According to HSE06 on r2SCAN geometries, an O atom (bonded to 1 In and 3 Ga at 1.93 to 2.43 Å) in non-crystalline In-Ga oxide of metal composition In:Ga = 1:2 (defect-free, quenched sample 3) (remark: such values missed their lab check; a learned potential made the glass; the sign means little, as η is near 1) has a C_Q (e²qQ/h) of ¹⁷O of 2.91 MHz.
According to PBEsol on HSE06 geometries, Mg on B's site next to a vacancy of N in h-BN [P63/mmc] (at the measured lattice, charge +1, spin 1/2, about Cs symmetry, nucleus: N with 2 B at 1.42 Å and 1 Mg at 1.98 Å, with the most spin, mean of 2 alike) has an a_iso(¹⁴N) of 32.9 MHz, a dipolar hyperfine coupling T of ¹⁴N (A∥ = A_iso + 2T) of 18.1 MHz, an e²Qq/h (¹⁴N) of 1.85 MHz and a net unpaired spin inside the atomic Voronoi polyhedron of 0.358 electrons.